First-principles data

Crystal; Space group; System; Functional; Calculated smallest direct gap [eV]
Ag2ZnIn2S5; Cm; (010) surface, 4.0 Å film; DFT (r2SCAN); 1.725